First-principles data

Interstitial N in monoclinic ZrO2 in P21/c (net spin 0 μB at charge +5 and 1 μB at charge +4, in a metastable form at charge +5) was studied in HSE06 (remark: one charge is never the lowest (negative U); an unsure charge correction), where its configuration coordinate displacement ΔQ for the +5/+4 transition equals 2.42 amu^½ Å and its max. atomic displacement, +5/+4 equals 0.28 Å.
Within r2SCAN, the magnesium-vacancy pair (Mg(Ga)–V(Ga)) in alpha-gallium(III) nitride (spin magnetic moments of 3 and 2 μB in charge states -1 and -2, respectively) (remark: the spin is unsure; the pair isn't bound at some charges) is found to have a configuration coordinate displacement ΔQ for the -1/-2 transition of 1.28 amu^½ Å and a max. atomic displacement, -1/-2 of 0.07 Å.
Within HSE06, a beryllium dopant on an aluminum site (Be(Al)) in corundum (aluminum oxide) (spin magnetic moments of 3 and 2 μB in charge states +2 and +1, respectively) (remark: the spin is unsure) is found to have a configuration coordinate displacement ΔQ for the +2/+1 transition of 1.53 amu^½ Å and a max. atomic displacement, +2/+1 of 0.15 Å.
Within HSE06, P on Si's site next to a vacancy of Si in α-quartz SiO2 in P3221 (net spin 1 μB at charge -2 and 0 μB at charge -3, in a metastable form at charge -2) (remark: one charge is never the lowest (negative U); an unsure charge correction) is found to have a configuration coordinate displacement ΔQ for the -2/-3 transition of 3.46 amu^½ Å and a max. atomic displacement, -2/-3 of 0.30 Å.